Relaxed structures from a DFT study of these cases:
- the reaction Sc* + F* + HNMe2(g) → Sc(NMe2)* + HF(g) at a top Sc atom (originally bonded to 6 F) on ScF3(100) at its sixfold site
- the reaction Sc(NMe2)* + 2 F* → Sc vacancy + ScF2(NMe2)(g) at a top Sc atom (originally bonded to 6 F) on ScF3(100) at its sixfold site
- the reaction Sc* + 3 F* → Sc vacancy + ScF3(g) at a top Sc atom (originally bonded to 6 F) on ScF3(100) at its sixfold site
- the reaction Sc* + 3 F* + HNMe2(g) → Sc vacancy + ScF2(NMe2)(g) + HF(g) at a top Sc atom (originally bonded to 6 F) on ScF3(100) at its sixfold site
- the etch reaction ScF3(s) + HNMe2(g) → ScF2(NMe2)(g) + HF(g) of bulk ScF3 (Pm-3m)
- the reaction Sc* + F* + Ga(NMe2)3(g) → Sc(NMe2)* + GaF(NMe2)2(g) at a top Sc atom (originally bonded to 6 F) on ScF3(100) at its sixfold site
- the reaction Sc* + 3 F* + Ga(NMe2)3(g) → Sc vacancy + ScF2(NMe2)(g) + GaF(NMe2)2(g) at a top Sc atom (originally bonded to 6 F) on ScF3(100) at its sixfold site
- a top Sc atom (originally bonded to 6 F) carrying 1 NMe2 (the surface has 1 F fewer) on ScF3(100) at its sixfold site

They can include metastable forms and reference structures, such as a clean host or a free molecule. Learned potentials proposed many of the starting structures, and made any amorphous part.

A slab (C2F89H6NSc30), relaxed in r2SCAN+rVV10 with the first 35 atoms held:
128
Lattice="12.7155 0 0 0 12.7155 0 0 0 32.5" pbc="T T F"
F 8.837 1.39 6.002
F 1.21 3.934 6.002
F 6.298 6.477 6
F 11.379 9.02 6.001
F 3.749 11.561 6.002
Sc 8.912 1.263 7.825
Sc 1.282 3.806 7.824
Sc 6.368 6.349 7.822
Sc 11.455 8.892 7.823
Sc 3.825 11.435 7.824
F 10.866 0.598 7.906
F 0.639 1.844 7.917
F 3.237 3.141 7.907
F 5.725 4.387 7.915
F 8.323 5.684 7.906
F 10.812 6.931 7.918
F 0.694 8.227 7.903
F 3.183 9.474 7.919
F 5.78 10.771 7.904
F 8.268 12.017 7.918
F 4.487 0.663 8.087
F 6.963 1.904 8.101
F 9.573 3.205 8.089
F 12.049 4.447 8.099
F 1.943 5.748 8.091
F 4.419 6.989 8.096
F 7.029 8.292 8.088
F 9.506 9.533 8.1
F 12.117 10.835 8.087
F 1.877 12.076 8.102
Sc 0.005 0.001 8.293
Sc 5.091 2.544 8.293
Sc 10.177 5.087 8.293
Sc 2.548 7.63 8.292
Sc 7.634 10.173 8.293
F 8.982 1.148 9.972
F 1.346 3.684 9.972
F 6.432 6.234 9.974
F 11.52 8.773 9.972
F 3.895 11.313 9.972
F 12.639 0.143 10.208
F 5.008 2.688 10.206
F 10.1 5.222 10.209
F 2.473 7.778 10.207
F 7.552 10.307 10.208
Sc 8.912 1.261 11.924
Sc 1.282 3.803 11.924
Sc 6.367 6.347 11.927
Sc 11.453 8.893 11.924
Sc 3.821 11.433 11.925
F 4.455 0.635 11.987
F 6.992 1.893 11.969
F 9.541 3.18 12.004
F 12.078 4.434 11.989
F 1.912 5.723 11.971
F 4.45 6.978 11.985
F 6.996 8.265 12.003
F 9.532 9.519 11.987
F 12.08 10.808 11.988
F 1.906 12.062 11.973
F 10.81 0.639 12.222
F 0.658 1.905 12.213
F 3.184 3.179 12.217
F 5.743 4.445 12.205
F 8.269 5.723 12.211
F 10.83 6.989 12.202
F 0.64 8.265 12.217
F 3.199 9.529 12.217
F 5.724 10.808 12.216
F 8.285 12.074 12.198
Sc 5.098 2.531 12.268
Sc 10.183 5.077 12.274
Sc 2.552 7.616 12.269
Sc 7.637 10.162 12.272
Sc 0.011 12.704 12.283
F 8.801 1.412 13.985
F 1.205 3.987 13.984
F 6.285 6.492 13.995
F 11.365 9.045 13.988
F 3.736 11.603 13.986
F 5.177 2.407 14.222
F 10.239 4.975 14.231
F 2.622 7.461 14.222
F 7.694 10.051 14.228
F 0.09 12.565 14.222
Sc 8.904 1.27 15.896
Sc 1.28 3.816 15.895
Sc 6.362 6.354 15.909
Sc 11.451 8.899 15.901
Sc 3.816 11.437 15.898
F 3.23 9.541 16.049
F 10.769 0.651 16.088
F 0.664 1.951 16.102
F 3.154 3.174 16.071
F 5.766 4.469 16.106
F 8.234 5.722 16.129
F 10.838 7.021 16.144
F 0.604 8.233 16.064
F 5.689 10.802 16.126
F 8.297 12.104 16.112
F 4.451 0.568 16.279
F 7.051 1.865 16.316
F 9.534 3.117 16.278
F 12.139 4.418 16.284
F 1.918 5.65 16.331
F 4.508 6.94 16.318
F 6.99 8.201 16.285
F 9.593 9.497 16.279
F 12.106 10.708 16.343
Sc 5.096 2.526 16.369
Sc 10.184 5.075 16.38
Sc 2.553 7.614 16.364
Sc 7.64 10.161 16.375
F 1.978 11.995 16.355
Sc 0.011 12.704 16.428
F 4.991 2.661 18.192
F 10.139 5.142 18.21
F 2.456 7.831 18.181
F 7.596 10.28 18.202
H 11.679 2.061 18.325
N 12.619 0.181 18.376
H 0.826 11.049 18.765
C 12.043 1.323 19.048
C 0.397 11.901 19.301
H 11.194 1.038 19.687
H 0.059 1.829 19.696
H 12.312 11.514 19.948
H 1.18 12.306 19.958

A slab (C2F89H6NSc30), relaxed in r2SCAN+rVV10 with the first 35 atoms held:
128
Lattice="12.7155 0 0 0 12.7155 0 0 0 32.5" pbc="T T F"
F 8.837 1.39 6.002
F 1.21 3.934 6.002
F 6.298 6.477 6
F 11.379 9.02 6.001
F 3.749 11.561 6.002
Sc 8.912 1.263 7.825
Sc 1.282 3.806 7.824
Sc 6.368 6.349 7.822
Sc 11.455 8.892 7.823
Sc 3.825 11.435 7.824
F 10.866 0.598 7.906
F 0.639 1.844 7.917
F 3.237 3.141 7.907
F 5.725 4.387 7.915
F 8.323 5.684 7.906
F 10.812 6.931 7.918
F 0.694 8.227 7.903
F 3.183 9.474 7.919
F 5.78 10.771 7.904
F 8.268 12.017 7.918
F 4.487 0.663 8.087
F 6.963 1.904 8.101
F 9.573 3.205 8.089
F 12.049 4.447 8.099
F 1.943 5.748 8.091
F 4.419 6.989 8.096
F 7.029 8.292 8.088
F 9.506 9.533 8.1
F 12.117 10.835 8.087
F 1.877 12.076 8.102
Sc 0.005 0.001 8.293
Sc 5.091 2.544 8.293
Sc 10.177 5.087 8.293
Sc 2.548 7.63 8.292
Sc 7.634 10.173 8.293
F 8.98 1.148 9.972
F 1.351 3.687 9.972
F 6.434 6.237 9.974
F 11.52 8.776 9.971
F 3.894 11.318 9.972
F 12.641 0.139 10.208
F 5.007 2.684 10.207
F 10.095 5.223 10.208
F 2.472 7.773 10.207
F 7.555 10.305 10.209
Sc 8.912 1.262 11.925
Sc 1.283 3.804 11.924
Sc 6.369 6.348 11.927
Sc 11.455 8.893 11.923
Sc 3.823 11.434 11.924
F 4.461 0.636 11.996
F 6.994 1.898 11.973
F 9.546 3.179 12.003
F 12.08 4.441 11.98
F 1.919 5.721 11.984
F 4.453 6.985 11.986
F 7.003 8.263 12.005
F 9.535 9.526 11.99
F 12.087 10.807 11.993
F 1.909 12.069 11.981
F 10.809 0.634 12.218
F 0.653 1.907 12.204
F 3.183 3.176 12.223
F 5.738 4.448 12.2
F 8.268 5.719 12.217
F 10.824 6.991 12.197
F 0.639 8.261 12.213
F 3.195 9.533 12.21
F 5.724 10.804 12.209
F 8.28 12.076 12.201
Sc 5.098 2.533 12.27
Sc 10.184 5.078 12.271
Sc 2.553 7.618 12.269
Sc 7.638 10.163 12.273
Sc 0.011 12.705 12.284
F 8.807 1.412 13.987
F 1.191 3.973 13.985
F 6.281 6.49 13.995
F 11.368 9.037 13.985
F 3.748 11.59 13.986
F 5.187 2.423 14.226
F 10.252 4.97 14.227
F 2.618 7.479 14.223
F 7.688 10.05 14.231
F 0.083 12.584 14.224
Sc 8.902 1.271 15.9
Sc 1.282 3.818 15.898
Sc 6.364 6.359 15.909
Sc 11.448 8.901 15.899
Sc 3.819 11.444 15.9
F 10.752 0.614 16.116
F 0.713 1.942 16.138
F 3.164 3.194 16.064
F 5.775 4.475 16.138
F 8.24 5.729 16.104
F 10.85 7.017 16.132
F 0.607 8.258 16.081
F 3.219 9.555 16.069
F 5.687 10.799 16.143
F 8.285 12.106 16.105
F 4.466 0.573 16.267
F 7.055 1.873 16.331
F 9.538 3.116 16.271
F 12.14 4.408 16.291
F 1.909 5.659 16.317
F 4.507 6.946 16.302
F 6.986 8.203 16.303
F 9.585 9.484 16.277
F 12.053 10.732 16.315
F 1.993 12.05 16.333
Sc 5.099 2.533 16.371
Sc 10.187 5.074 16.373
Sc 2.553 7.621 16.368
Sc 7.639 10.163 16.377
Sc 0.01 12.708 16.43
F 4.954 2.636 18.195
F 10.113 5.173 18.2
F 2.476 7.803 18.188
F 7.631 10.302 18.204
N 12.639 0.125 18.385
H 10.771 11.891 18.546
H 1.794 1.066 18.566
C 0.962 0.727 19.191
C 11.533 12.356 19.179
H 11.049 0.45 19.746
H 0.591 1.596 19.754
H 1.372 0.018 19.924
H 11.856 11.6 19.91

A slab (C2F89H6NSc30), relaxed in r2SCAN+rVV10 with the first 35 atoms held:
128
Lattice="12.7155 0 0 0 12.7155 0 0 0 32.5" pbc="T T F"
F 8.837 1.39 6.002
F 1.21 3.934 6.002
F 6.298 6.477 6
F 11.379 9.02 6.001
F 3.749 11.561 6.002
Sc 8.912 1.263 7.825
Sc 1.282 3.806 7.824
Sc 6.368 6.349 7.822
Sc 11.455 8.892 7.823
Sc 3.825 11.435 7.824
F 10.866 0.598 7.906
F 0.639 1.844 7.917
F 3.237 3.141 7.907
F 5.725 4.387 7.915
F 8.323 5.684 7.906
F 10.812 6.931 7.918
F 0.694 8.227 7.903
F 3.183 9.474 7.919
F 5.78 10.771 7.904
F 8.268 12.017 7.918
F 4.487 0.663 8.087
F 6.963 1.904 8.101
F 9.573 3.205 8.089
F 12.049 4.447 8.099
F 1.943 5.748 8.091
F 4.419 6.989 8.096
F 7.029 8.292 8.088
F 9.506 9.533 8.1
F 12.117 10.835 8.087
F 1.877 12.076 8.102
Sc 0.005 0.001 8.293
Sc 5.091 2.544 8.293
Sc 10.177 5.087 8.293
Sc 2.548 7.63 8.292
Sc 7.634 10.173 8.293
F 8.962 1.164 9.981
F 1.333 3.703 9.974
F 6.413 6.202 9.976
F 11.521 8.77 9.979
F 3.908 11.326 9.983
F 12.659 0.111 10.208
F 5.034 2.696 10.209
F 10.111 5.257 10.205
F 2.467 7.765 10.21
F 7.525 10.336 10.195
F 6.95 8.293 11.837
F 9.501 3.205 11.906
Sc 1.274 3.802 11.929
Sc 6.369 6.367 11.928
Sc 11.449 8.877 11.933
Sc 3.828 11.444 11.936
F 4.417 0.659 12.011
Sc 8.912 1.267 11.955
F 6.97 1.855 12.028
F 12.063 4.403 12.015
F 1.869 5.737 12.018
F 4.434 6.946 12.007
F 9.519 9.488 11.974
F 12.051 10.798 12.02
F 1.905 12.027 12
F 8.33 12.045 12.115
F 10.828 0.658 12.192
F 0.689 1.886 12.193
F 3.192 3.225 12.175
F 5.776 4.458 12.246
F 8.275 5.775 12.217
F 10.86 6.964 12.213
F 0.646 8.298 12.236
F 3.237 9.525 12.2
Sc 7.635 10.162 12.219
Sc 5.096 2.552 12.268
Sc 10.168 5.063 12.266
Sc 2.55 7.623 12.271
F 5.746 10.856 12.252
Sc 0.007 12.696 12.278
F 8.909 1.536 13.979
F 1.214 3.919 13.998
F 6.336 6.652 14.005
F 11.291 8.978 14.007
F 3.776 11.577 14.014
F 7.591 9.629 14.147
F 5.082 2.478 14.227
F 10.179 4.894 14.224
F 2.63 7.524 14.23
F 0.084 12.549 14.215
F 8.087 11.983 14.804
Sc 8.762 0.946 15.864
Sc 1.242 3.782 15.913
Sc 6.393 6.509 15.923
Sc 11.388 8.79 15.915
Sc 3.799 11.488 15.929
F 10.654 0.362 16.039
Sc 7.7 10.406 16.012
F 0.65 1.898 16.119
F 5.759 4.593 16.081
F 8.212 5.749 16.134
F 0.559 8.187 16.058
F 3.233 9.582 16.134
F 6.952 1.726 16.185
F 3.122 3.189 16.176
F 10.751 6.928 16.174
F 5.734 10.883 16.216
F 4.395 0.626 16.31
Sc 5.105 2.61 16.349
F 9.442 2.884 16.281
F 12.085 4.351 16.277
F 1.886 5.649 16.276
F 4.519 7.035 16.32
F 9.529 9.561 16.282
F 12.05 10.616 16.322
F 1.954 12.028 16.314
Sc 10.083 4.861 16.358
Sc 2.531 7.621 16.358
F 7.014 8.391 16.425
Sc 12.654 12.639 16.394
F 8.266 11.994 17.162
F 5.113 2.734 18.179
F 10.038 5 18.184
F 2.425 7.771 18.183
N 12.589 0.079 18.351
H 1.722 1.06 18.531
H 10.722 11.846 18.512
C 11.502 12.273 19.149
C 0.911 0.677 19.158
H 11.034 0.342 19.762
H 0.529 1.515 19.761
H 11.843 11.484 19.837
H 1.352 12.668 19.859

A slab (C2F89H6NSc30), relaxed in r2SCAN+rVV10 with the first 35 atoms held:
128
Lattice="12.7155 0 0 0 12.7155 0 0 0 32.5" pbc="T T F"
F 8.837 1.39 6.002
F 1.21 3.934 6.002
F 6.298 6.477 6
F 11.379 9.02 6.001
F 3.749 11.561 6.002
Sc 8.912 1.263 7.825
Sc 1.282 3.806 7.824
Sc 6.368 6.349 7.822
Sc 11.455 8.892 7.823
Sc 3.825 11.435 7.824
F 10.866 0.598 7.906
F 0.639 1.844 7.917
F 3.237 3.141 7.907
F 5.725 4.387 7.915
F 8.323 5.684 7.906
F 10.812 6.931 7.918
F 0.694 8.227 7.903
F 3.183 9.474 7.919
F 5.78 10.771 7.904
F 8.268 12.017 7.918
F 4.487 0.663 8.087
F 6.963 1.904 8.101
F 9.573 3.205 8.089
F 12.049 4.447 8.099
F 1.943 5.748 8.091
F 4.419 6.989 8.096
F 7.029 8.292 8.088
F 9.506 9.533 8.1
F 12.117 10.835 8.087
F 1.877 12.076 8.102
Sc 0.005 0.001 8.293
Sc 5.091 2.544 8.293
Sc 10.177 5.087 8.293
Sc 2.548 7.63 8.292
Sc 7.634 10.173 8.293
F 8.992 1.149 9.978
F 1.327 3.7 9.989
F 6.407 6.247 9.974
F 11.5 8.744 9.977
F 3.897 11.311 9.976
F 12.618 0.17 10.197
F 5.033 2.665 10.207
F 10.124 5.244 10.207
F 2.488 7.8 10.206
F 7.552 10.309 10.211
F 12.043 10.831 11.837
Sc 8.916 1.271 11.928
F 1.882 5.745 11.906
Sc 6.358 6.346 11.929
Sc 11.454 8.91 11.928
Sc 3.818 11.419 11.927
F 4.436 0.624 12.014
F 6.992 1.865 11.985
F 9.511 3.199 12.003
Sc 1.281 3.808 11.975
F 12.055 4.408 12.04
F 4.437 6.954 12.03
F 6.96 8.278 12.019
F 9.521 9.497 12.008
F 1.895 12.038 11.965
F 10.823 0.671 12.249
F 0.686 1.874 12.157
F 3.203 3.185 12.19
F 5.766 4.431 12.203
F 8.272 5.76 12.151
F 10.852 7.005 12.249
F 0.642 8.308 12.219
F 3.222 9.51 12.216
F 5.729 10.833 12.235
F 8.311 12.073 12.201
Sc 0.006 12.7 12.231
Sc 5.094 2.523 12.262
Sc 10.179 5.096 12.262
Sc 2.536 7.604 12.269
Sc 7.635 10.167 12.27
F 8.84 1.416 14.004
F 1.299 4.072 13.978
F 6.323 6.458 14.005
F 11.425 9.203 14.006
F 3.675 11.535 13.999
F 5.2 2.369 14.215
F 10.109 5.044 14.219
F 2.553 7.442 14.23
F 7.714 10.069 14.23
F 12.695 12.205 14.151
F 0.498 1.825 14.906
Sc 8.884 1.319 15.914
Sc 1.152 3.521 15.916
Sc 6.33 6.337 15.92
Sc 11.485 9.068 15.924
Sc 3.77 11.344 15.902
F 3.086 2.964 15.99
Sc 0.078 0.245 16.079
F 12.04 4.332 16.091
F 5.718 4.442 16.1
F 10.831 7.156 16.09
F 0.584 8.299 16.131
F 3.138 9.486 16.149
F 5.654 10.746 16.065
F 8.307 12.136 16.123
F 10.802 0.704 16.196
F 8.201 5.739 16.228
F 4.453 0.474 16.287
F 7.029 1.856 16.315
Sc 5.046 2.481 16.331
F 9.483 3.175 16.283
Sc 10.193 5.174 16.333
F 1.83 5.462 16.334
F 4.463 6.905 16.284
F 6.973 8.201 16.269
F 9.61 9.597 16.312
F 1.923 12.104 16.283
Sc 2.461 7.429 16.365
Sc 7.624 10.172 16.357
F 12.108 10.931 16.459
N 0.633 1.889 17.472
H 11.355 2.58 17.75
H 2.631 1.236 17.79
F 4.934 2.614 18.16
F 10.289 5.211 18.166
F 2.422 7.616 18.187
F 7.529 10.314 18.182
C 12.235 2.331 18.337
C 1.776 1.59 18.358
H 2.097 2.477 18.917
H 12.504 3.223 18.915
H 1.514 0.825 19.101
H 11.962 1.554 19.065
